We ran r²SCAN on a (010)-oriented CuAuSr2 surface (space group P2_1/m) (8.9 Å thick) and found that its specific surface energy is 0.64 J/m².
When the Pt(Ru) defect in Ru2MgGe2 (space group P4/mbm) (on 1 of 12 sublattice sites) is calculated with r2SCAN+rVV10, the DOS within ~0.4 eV of EF is 0.334 states/eV per atom.
When the Ta(V) defect (next to 6 Al and 6 V) in Al4V5 (space group I4/mmm) (on 1 of 15 sublattice sites) is calculated with HSE06, the DOS within ~0.4 eV of EF is 0.391 states/eV per atom.
When a (100)-oriented Ga4GeSb2Te surface (space group I-42m) (12.1 Å thick) is calculated with HISS, the calculated band gap is 0.97 eV.
We ran HSE06 on In5ZnAs5Sb (space group Fmm2) (intermediate pair) and found that its calculated largest energy gap near the Fermi level is 0.318 eV and its calculated energy gap between occupied and unoccupied states is 0.000 eV.
When a (100)-oriented Cu2SrSiS4 surface (space group I-42m) (9.2 Å thick) is calculated with HSE06, the electron affinity is 3.19 eV.
We ran SevenNet-0 (machine-learned potential) on Fe3Co2Ni7 (space group C2) and found that its bulk modulus B0 is 165 GPa.
When AuPd4La2Sb3 (space group P-4m2) is calculated with r²SCAN, the DOS within ~0.4 eV of EF is 0.420 states/eV per atom.
We ran SOGGA on the Ga(Zn) defect (site 1 of 3) in Zn4Ag3MgBa2 (space group C222) (on 1 of 12 sublattice sites) (remark: doubtful: it includes the strain energy of another functional's geometry) and found that its substitution energy is -0.36 eV.
When F substituting for O (site 1 of 2) in NaMn3O6 (space group C2/m) (1 in 18) is calculated with r2SCAN+rVV10 (remark: doubtful: the cells may differ in a second way, such as a distortion that only some of them made, so their differences needn't come from the stated change), the total spin moment per cell is 29 Bohr magnetons and the largest local spin magnetic moment μ_spin is 3.437 Bohr magnetons.
When a (100)-oriented CuAuCaGe2 surface (space group I-4m2) (6.3 Å thick) is calculated with HSE06, the DOS within ~0.2 eV of EF is 0.258 states/eV per atom.
When the F(O) defect (site 3 of 3) in ScLi3B2O6 (space group P2_1/c) (on 1 of 24 sublattice sites) is calculated with r2SCAN+D3(BJ), the total spin moment per cell is 1 Bohr magnetons and the largest local spin magnetic moment μ_spin is 0.355 Bohr magnetons.